DFT results

1. tetragonal Cs2RuBr5Cl (I4mm, tetragonal): r2SCAN+rVV10 magnitude of CQ(Ru) 218 MHz, highest-frequency Ru NQR line 65.5 MHz, EFG tensor eigenvalue Vzz for Cl 16.2 ×10²¹ V/m², Cl quadrupolar asymmetry parameter ηQ 0.00, magnitude of CQ(Cl) 31.9 MHz, highest-frequency Cl NQR line 16.0 MHz
2. La3In3AlGe2 (P-62m): DFT-r2SCAN magnitude of CQ(In) 97.4 MHz, highest-frequency In NQR line 16.2 MHz, EFG tensor eigenvalue Vzz for Al 0.47 ×10²¹ V/m², Al quadrupolar asymmetry parameter ηQ 0.00, magnitude of CQ(Al) 1.65 MHz, highest-frequency Al NQR line 0.496 MHz
3. orthorhombic Tl5SbS4Cl2 (Amm2, orthorhombic): r2SCAN+rVV10 magnitude of CQ(Cl) 6.37 MHz, highest-frequency Cl NQR line 3.21 MHz
4. monoclinic Ca2Ag3Ge2 (C2/m, monoclinic): DFT-r2SCAN magnitude of CQ(Ge) 42.3 MHz, highest-frequency Ge NQR line 6.50 MHz
5. rhombohedral Mg2CrV3S8 (R-3m, rhombohedral): DFT-r2SCAN magnitude of CQ(Cr) 4.52 MHz, highest-frequency Cr NQR line 2.26 MHz, EFG tensor eigenvalue Vzz for V -7.31 ×10²¹ V/m², V quadrupolar asymmetry parameter ηQ 0.21, magnitude of CQ(V) 9.19 MHz, highest-frequency V NQR line 1.96 MHz
6. tetragonal Sr2MgAg4Al3 (P-4m2, tetragonal): DFT-r2SCAN magnitude of CQ(Mg) 3.78 MHz, highest-frequency Mg NQR line 1.13 MHz
7. Ba2HfZrN4 (P4mm): DFT-r2SCAN magnitude of CQ(Zr) 10.6 MHz, highest-frequency Zr NQR line 3.19 MHz
8. orthorhombic NiGe2P3 (Imm2, orthorhombic): DFT-r2SCAN magnitude of CQ(Ge) 12.9 MHz, highest-frequency Ge NQR line 2.15 MHz
9. monoclinic Sr2Rh2As2N (C2/m, monoclinic): DFT-r2SCAN magnitude of CQ(N) 1.30 MHz, highest-frequency N NQR line 1.24 MHz
10. LaMgPt2Zn2 (P-3m1): DFT-r2SCAN magnitude of CQ(Mg) 3.65 MHz, highest-frequency Mg NQR line 1.10 MHz, EFG tensor eigenvalue Vzz for Zn 6.81 ×10²¹ V/m², Zn quadrupolar asymmetry parameter ηQ 0.00, magnitude of CQ(Zn) 20.1 MHz, highest-frequency Zn NQR line 6.03 MHz
11. rhombohedral Cs2Sr(CO3)2 (R-3m, rhombohedral): DFT-r2SCAN magnitude of CQ(Sr) 29.3 MHz, highest-frequency Sr NQR line 4.89 MHz, EFG tensor eigenvalue Vzz for C 3.04 ×10²¹ V/m², C quadrupolar asymmetry parameter ηQ 0.00, EFG tensor eigenvalue Vzz for O -12.3 ×10²¹ V/m², O quadrupolar asymmetry parameter ηQ 0.99
12. rhombohedral Rb3NaIrO6 (R-3c, rhombohedral): DFT-r2SCAN magnitude of CQ(Na) 4.22 MHz, highest-frequency Na NQR line 2.11 MHz, EFG tensor eigenvalue Vzz for O -5.22 ×10²¹ V/m², O quadrupolar asymmetry parameter ηQ 0.96, magnitude of CQ(O) 3.23 MHz, highest-frequency O NQR line 0.860 MHz
13. orthorhombic ScZn2Ga3 (Cmmm, orthorhombic): DFT-r2SCAN magnitude of CQ(Zn) 2.25 MHz, highest-frequency Zn NQR line 0.652 MHz
14. trigonal YScCu2Ge2 (P-3m1, trigonal): DFT-r2SCAN magnitude of CQ(Ge) 12.1 MHz, highest-frequency Ge NQR line 2.02 MHz
15. hexagonal SrZrNi2As2 (P6_3/mmc, hexagonal): DFT-r2SCAN magnitude of CQ(Zr) 3.22 MHz, highest-frequency Zr NQR line 0.966 MHz, EFG tensor eigenvalue Vzz for Ni 3.18 ×10²¹ V/m², Ni quadrupolar asymmetry parameter ηQ 0.00, magnitude of CQ(Ni) 12.4 MHz, highest-frequency Ni NQR line 6.22 MHz
16. orthorhombic LaTiTaO6 (Pna2_1, orthorhombic): DFT-r2SCAN magnitude of CQ(Ti) 12.4 MHz, highest-frequency Ti NQR line 2.48 MHz, EFG tensor eigenvalue Vzz for Ta -9.92 ×10²¹ V/m², Ta quadrupolar asymmetry parameter ηQ 0.62, magnitude of CQ(Ta) 760 MHz, highest-frequency Ta NQR line 156 MHz